Computed values

Task: estimate the rSCAN result for NbSiC₂ in P3m1.
Answer: electronic density of states near the Fermi level (within about 0.4 eV) 0.338 states/eV per atom

Q: What does HSE06@PBE give for KInTe₂ in I4/mcm (+4.5% biaxial strain in (110), no Poisson relaxation)?
A: The calculated Eg^dir is 1.968 eV.

Task: estimate the PET-OMat-S+D3(BJ) (machine-learned potential) result for Ga₈Te₂Se₃S₃ in Cm.
Answer: average volume per atom 24.8 A^3/atom

Task: estimate the PBE+D3(BJ) result for LiVNBr in P-6m2 (on the lattice of LiVNCl).
Answer: net spin moment 0.10 μB/atom

Task: estimate the DFT (PBE) result for CuGe₃Te₄ in Cmmm (+1.6% strain applied along the [001] axis).
Answer: longest Ge–neighbour distance in the first coordination sphere 3.018 Å and mean strain normal to the load axis -0.445 %

Q: What does PET-MAD-S 1.6 (machine-learned potential) give for CuAu-ordered GaAlAs2 in P-4m2?
A: The average volume per atom is 22.9 A^3/atom.

Q: What does SevenNet-l3i5 (machine-learned potential) give for ZrFeP in P6̄2m?
A: The shear modulus (VRH average) is 66.11 GPa, the isotropic Young's modulus in the Voigt–Reuss–Hill (VRH) scheme is 180.4 GPa, the elastic stiffness constant C11 is 273.8 GPa, the elastic stiffness constant C12 is 170.5 GPa, the elastic stiffness constant C13 is 203.4 GPa and the elastic stiffness constant C33 is 310.6 GPa.

Task: estimate the MS2 result for a sheet of WReS2Se2 (remark: doubtful).
Answer: vacuum work function 4.29 eV

Q: What does DFT-LDA give for HfNbV2O8 in P2/m (+1.5% biaxial strain in the (001) plane)?
A: The electronic density of states near the Fermi level (within about 0.4 eV) is 0.559 states/eV per atom, the spin polarization around the Fermi energy is 83.48 %, the largest on-site spin moment is 1.308 Bohr magnetons, the strain energy per atom is 3.627 meV/atom and the avg. in-plane stress (+ = tension) is 3.981 GPa.

Task: estimate the PET-OMat-S (machine-learned potential) result for MnFe₂PdNi₈ in P4mm (+1.5% [001] uniaxial strain, lateral dimensions fixed).
Answer: strain energy per atom 1.756 meV/atom and applied uniaxial stress (σ > 0 for tension) 3.292 GPa

Task: estimate the PBE+D3(BJ) result for V₂W₂Se₇Te in P3m1 (same cell size and shape as Ta₂W₂Se₇Te).
Answer: net spin moment 0.15 μB/atom

Q: What does DFT (r2SCAN) give for YInGa₂N₄ in I4̄?
A: The CBM effective mass is 0.21 mₑ.